Within r2SCAN ΔSCF on r2SCAN+rVV10 geometries, a surface Al atom (bonded to 3 O, and to C of the adsorbate; 0.4 Å above the adsorbate-free surface's top heavy atom) beside intact adsorbed GaMe3 on bare α-Al2O3(0001) (coverage 0.73 per nm²) (remark: its lab check passed, but had no case like this; at best metastable, as a reacted form is lower) is found to have an Al 2p3/2 relative binding energy (substrate line set to zero) of -0.02 eV, an initial-state contribution to the Al 2p3/2 core-level shift relative to the substrate peak of -0.23 eV and a screening component of the substrate-referenced aluminum 2p3/2 binding-energy shift of 0.21 eV.